Calculated properties

KPbCr2F9 [Pnma] | r2SCAN+U | magnetic moment 0.00 μB/atom
Th2AmO6 [P-3m1] | r2SCAN | magnetic moment 0.00 μB/atom
kaliochalcite (Cu2H3KO10S2) | r2SCAN+U | magnetic moment 0.00 μB/atom
Br6In2NaTi [P-1, triclinic] | r2SCAN+U+rVV10 | magnetic moment 0.00 μB/atom
BaIrNa [R-3m, rhombohedral] | r2SCAN | magnetic moment 0.00 μB/atom
Br6TlV2 [C2/m, monoclinic] | r2SCAN+U+rVV10 | magnetic moment 0.56 μB/atom
Co3S8Ta2 [Pbam, orthorhombic] | r2SCAN | magnetic moment 0.23 μB/atom
CoMnP6 [C2/m, monoclinic] | r2SCAN | magnetic moment 0.24 μB/atom